Within r2SCAN+rVV10, NaTlTeCl6 [#149] is found to have a ΔHf of -1.18 eV/atom.

Within r2SCAN+rVV10, anti-Th3P4-type Nd4Sb3 is found to have a ΔHf of -1.27 eV/atom.

Within r2SCAN+rVV10, TaSiCl8 [#12] is found to have a calculated energy band gap of 1.46 eV.

NaIn4Br5 [#71] was studied in G0W0 with the Wannier-Mott model (from r2SCAN) (remark: estimated for the indirect exciton, with the direct one at 2.29 eV, and with the binding by the Wannier-Mott model), where its calculated optical band gap (G0W0-BSE) equals 1.68 eV.

SrMg2N2 [P-3m1] was studied in a fit to the RPA's screening (on r2SCAN's bands), where its screening parameter equals 1.30 Å⁻¹.

ScZr6In [#187] was studied in r2SCAN, where its atomic volume equals 23.0 Å3/atom.

CaCeF6 [#225] was studied in HSE06, where its calculated energy band gap equals 5.54 eV.

NaBaBi [#216] was studied in HSE06, where its calculated smallest valence-to-conduction band separation at the same k-point equals 1.66 eV.

ZnGaSbTe [#1] was studied in r2SCAN+rVV10, where its magnetic moment equals 0.00 μ_B/atom.

SrCuScSe3 [#63] was studied in HSEsol, where its magnetic moment equals 0.00 μ_B/atom.

Zn2SiS4 [#121] was studied in r2SCANh, where its calculated energy band gap equals 4.12 eV.

Within PBE, calcite-type CrBO3 is found to have a highest magnetic moment on any atom of 2.40 μ_B, a magnetization of 0.00 T and a min(E_non-FM) − EFM of -5 meV per magnetic atom.

Eu2Mn2S3I2 [P-3m1] was studied in PBE, where its highest magnetic moment on any atom equals 6.65 μ_B, its magnetization equals 0.19 T, its absolute spin polarisation at the Fermi level equals 100 % and its min(E_non-FM) − EFM equals -45.6 meV per magnetic atom.

NpGeTe [#139] was studied in r2SCAN+rVV10, where its magnetic moment equals 0.00 μ_B/atom.

SnPO3F [#9] was studied in r2SCAN+rVV10, where its ΔHf equals -2.27 eV/atom.

Fe2V2O5F3 [Pm] was studied in r2SCAN+U, where its ΔHf equals -2.37 eV/atom.

NiGaF6 [#2] was studied in r2SCANh, where its calculated energy band gap equals 2.04 eV.

Li3LaFeN3 [#148] was studied in r2SCAN+rVV10, where its atomic volume equals 11.6 Å3/atom.

Fe3Zn [#194] was studied in r2SCAN, where its magnetic moment equals 1.95 μ_B/atom.

Hf4OsIr3 [#229] was studied in r2SCAN, where its atomic volume equals 17.3 Å3/atom.

Within r2SCAN, Th3MgRh2Pb3 [#186] is found to have a volumetric mass density of 10.71 g cm⁻³, a decomposition energy ΔEd (compound minus competing phases) of 33 meV per atom, an atomization energy per atom of 4.92 eV/atom and a DOS at EF of 0.06 per eV per atom.

Within r2SCAN+U, NiF3 [#15] is found to have a current spin polarization along the optimal direction of 0.0 %, a maximum altermagnetic splitting ΔE_max of 0.00 eV, an average altermagnetic spin splitting of 0.000 eV and an energy of the lowest non-altermagnetic order relative to the lowest altermagnetic order of -433.6 meV per magnetic atom.

Within PBE, L21 CeCu2In is found to have a magnetic moment of 0.13 μ_B/atom.

ordered Rb0.5Na0.5FeO2 [#4] was studied in r2SCAN, where its highest magnetic moment on any atom equals 3.51 μ_B, its magnetization equals 0.00 T and its min(E_non-FM) − EFM equals -456 meV per magnetic atom.

Ag6Sn5Se8 [P3m1] was studied in PBE, where its atomic volume equals 25.3 Å3/atom.

SrCuSb2 [#129] was studied in r2SCAN, where its magnetic moment equals 0.00 μ_B/atom.

BeGa2Se4 [I-4] was studied in r2SCAN+rVV10, where its ΔHf equals -0.78 eV/atom.

Within PBE, EuMg2In5 [#123] is found to have a shear modulus of 22 GPa and an elastic modulus (E) of 56 GPa.

Within r2SCAN+rVV10, K2Zr(PO4)2 [#164] is found to have a calculated smallest valence-to-conduction band separation at the same k-point of 4.90 eV.

AgBiOI2 [#129] was studied in HSE06, where its calculated energy band gap equals 1.29 eV.

KTi2F6 [Fm-3m] was studied in r2SCAN+U, where its ΔHf equals -3.45 eV/atom.

Experimentally, BiTaO4 (phase not stated) has a band gap of 2.6 eV. Within DD-r2SCANH with spin-orbit coupling, BiTaO4 [Pnna] is found to have a calculated energy band gap of 4.72 eV.